DFT results

At the PBEsol level, the band of the symmetric C-H stretch of CH2 bonded to two C (mixed with the symmetric C-H stretch of CH2 bonded to C and Si; one mode per cell) at the reacting site after the step Si-H* + Si(nPr)(OMe)3 → Si-Si(nPr)(OMe)2* + MeOH on Si(100)-(2×1):H with one H bonded to each Si of every dimer (1.2 nm² supercell) (remark: not checked against measurements; the product may have lower forms; rough, from few k-points) shows a per-cell infrared absorption intensity summed over x and y in the surface plane of 6.3 km/mol.
At the PBEsol level, the band of the symmetric N-C stretch of CH3 bonded to N (mixed with the rock of CH3 bonded to N; one mode per cell) at the reacting site after the step O-H* + SiMe2(NMe2)2 → O-SiMe2(NMe2)* + HNMe2 on α-cristobalite SiO2(101) slab bearing 4.9 single silanols (≡Si-OH) per square nanometer of surface (1.6 nm² supercell) (remark: not checked against measurements; the product may have lower forms; rough, from few k-points) shows a per-cell infrared absorption intensity summed over x and y in the surface plane of 45 km/mol.